First-principles data

orthorhombic ordered Ta₀.₅Nb₀.₅N(110) in Cmc2₁, 8.2 Å film by DFT-r2SCAN -> γ_surf 3.11 J/m^2
titanium disilicide, (001) surface slab, about 8 Å thick, with Ta for the outermost Ti by SCAN -> mean density of states in a window of roughly ±0.2 eV centred on EF 0.647 states/eV per atom